Simulation summary

Calculations on the (100) surface of CrB-type NbB [Cmcm] (4.9 Å film) with PBEsol yield a theoretical energy gap of 0.00 eV. Measurements on bulk NbB (B_f, Cmcm) find a band gap of 0 eV (a metal, no gap). With r2SCAN+rVV10, we obtain for a Se-on-Te substitution (SeTe) (3-fold site) in rhombohedral Sb2SnTe4 [R-3m, #166] (1/16 substitution) a unit-cell parameter a of 4.317 angstrom, a unit-cell edge length c of 41.97 angstrom, a mean dopant–neighbour distance over the 3 closest atoms of 2.820 angstrom and a relative change in volume per atom of -1.013 %. Calculations on monoclinic ordered TiS0.5Te1.5 [Pm, #6] with HSE06+D3(BJ) yield a DOS within ~0.2 eV of E_F of 0.208 states/eV per atom. With r2SCAN+D3(BJ), we obtain for the neutral O vacancy (VO) (next to 2 Ta) in cubic K4NbO12Ta3 [Im-3m, #229] (40-atom cell, μ_i = μ_i(pure element)) (remark: doubtful: it includes the strain energy of another functional's geometry) a defect formation energy of 6.45 eV.